DFT results

CrNa₃O₈Sc₃ (space group No. 166) by r2SCAN+U → average electron effective mass 16.00 m_0
As₃Ni₂Pd₄ (space group No. 38) by r2SCAN → nickel 3d occupation number per atom 8.9, centroid of the occupied Ni 3d PDOS (E_F = 0) -2.26 eV, palladium 4d occupation number per atom 9.2, centroid of the occupied Pd 4d PDOS (E_F = 0) -3.45 eV, arsenic 4s occupation number per atom 1.6, centroid of the occupied As 4s PDOS (E_F = 0) -12.38 eV
MgSrZn₂ (space group No. 62) by r2SCAN → ε′(633 nm) -13, imaginary part of the dielectric function at 633 nm 9.8
ZrPd8In2 (space group C2/m) by r2SCAN → σ_abs/V for a small spherical nanoparticle in water at λ = 400–700 nm 14 μm²/μm³, σ_abs/V for a small spherical nanoparticle in water at λ = 700–1350 nm 5.3 μm²/μm³
ordered Mg₀.₂Cd₀.₈O (space group No. 139) by r2SCAN → r²SCAN bandgap excluding SOC 0.38 eV
tribarium tungstate (Ba₃WO₆) (space group No. 14) by r2SCAN → tungsten electric field gradient (V_zz) 3.83 ×10²¹ V/m², η_Q(W) 0.80
Mg4InBi (space group P4/mmm) by r2SCAN → bismuth 6p occupation number per atom 4.9, centroid of the occupied Bi 6p PDOS (E_F = 0) -3.08 eV
AlFe₈Hf₂Nb (space group No. 160) by r2SCAN → mean atoms-in-molecules (AIM) basin volume for Hf 13.8 Å³, mean atoms-in-molecules (AIM) basin volume for Nb 15.4 Å³, mean atoms-in-molecules (AIM) basin volume for Fe 13.8 Å³, mean atoms-in-molecules (AIM) basin volume for Al 11.7 Å³
Li₂RhSi₂ (space group No. 166) by r2SCAN → rhodium 4d occupation number per atom 8.5, centroid of the occupied Rh 4d PDOS (E_F = 0) -3.27 eV, silicon 3p occupation number per atom 3.0, centroid of the occupied Si 3p PDOS (E_F = 0) -3.79 eV
C18H15FO (space group Pc) by r2SCAN+rVV10 → minimum carbon–hydrogen bond distance d_min 1.08 Å, closest C–C contact distance 1.21 Å, minimum carbon–fluorine bond distance d_min 1.40 Å, minimum carbon–oxygen bond distance d_min 1.44 Å
Mn₄Pd₃Rh (space group No. 47) by r2SCAN → mean net atomic charge of Mn from Bader analysis 0.78 e, mean net atomic charge of Rh from Bader analysis -0.82 e, mean net atomic charge of Pd from Bader analysis -0.77 e
Br₆Li₄Sr (space group No. 63) by r2SCAN shifted to the HSE06 gap → RI at 589 nm (along a) 1.85, refractive index at 589 nm for light polarized along b 1.84, refractive index along the c axis at 589 nm 1.84